compound & case & functional & remark & result \\
\hline
polar orthorhombic HfO2 (No. 29) with Y on 6.25% of cation sites, filling adjacent cation planes perpendicular to the b axis one after another, and compensating vacancies on 1.56% of O sites & stress-free, Hf30Y2O63 cell, lowest unconstrained path found for polarization reversal in 32 formula units & DFT-LDA & not checked against measurements & transition-state energy for polarization switching, relative to the initial polar state 43.2 meV per formula unit \\
Sc/F co-substituted polar orthorhombic ZrO2, Sc at 12.5% of the cation sublattice and F at 6.25% of the anion sublattice & stress-free, one quasi-random Zr28Sc4O60F4 cell, uniform polarization reversal with oxygen crossing the cation planes, through Pbcm & DFT-LDA & not checked against measurements & transition-state energy for polarization switching, relative to the initial polar state 117.2 meV per formula unit; energy of the switched state referenced to the as-built state, dopants staying on the same sites 0.0 meV per formula unit; ferroelectric polarization P_s along c, half of the total reversal 2P_s 62.6 μC/cm2 \\
wurtzite AlN with 8.33% Zn and 4.17% V on the cation sublattice & stress-free, one quasi-random Al42Zn4V2N48 cell, uniform polarization reversal through the layered hexagonal structure & r²SCAN+rVV10 & not checked against measurements & transition-state energy for polarization switching, relative to the initial polar state 215.5 meV per formula unit; energy of the switched state referenced to the as-built state, dopants staying on the same sites 4.1 meV per formula unit; ferroelectric polarization P_s along c, half of the total reversal 2P_s 133.8 μC/cm2 \\
Gd/Ta co-substituted Pca2₁ Hf0.5Zr0.5O2 (Gd on 6.25% of cation sites, Ta on 6.25% of cation sites) & stress-free, one quasi-random Hf14Zr14Gd2Ta2O64 cell, uniform polarization reversal with oxygen crossing the cation planes, through Pbcm & HSE06 on r²SCAN+rVV10 geometries & not checked against measurements & transition-state energy for polarization switching, relative to the initial polar state 171.8 meV per formula unit \\